{"formula": "Sm2Mo2O7", "sg": "I41/a, no. 88", "xc": "r2SCAN+U", "volume [Å³ per atom]": 13}
{"formula": "Ca2PtSn", "sg": "F-43m", "xc": "DFT-PBE", "volume [Å³ per atom]": 22}
{"formula": "Y4CI5", "sg": "C2/m, no. 12", "xc": "r2SCAN+rVV10", "volume [Å³ per atom]": 30}
{"formula": "KNaMnI4", "sg": "I-4, no. 82", "xc": "DFT (r2SCAN)", "volume [Å³ per atom]": 51}
{"formula": "RbMo2F7", "sg": "I4/mmm, no. 139", "xc": "r2SCAN+U", "volume [Å³ per atom]": 14}
{"formula": "Li3Sr2NbN4", "sg": "C2/c, no. 15", "xc": "DFT (r2SCAN)", "volume [Å³ per atom]": 14}
{"formula": "BaNiRuSb2", "sg": "P4/nmm", "xc": "DFT (r2SCAN)", "volume [Å³ per atom]": 24}
{"formula": "WOsGe", "sg": "F-43m, no. 216", "xc": "DFT-PBE", "volume [Å³ per atom]": 18}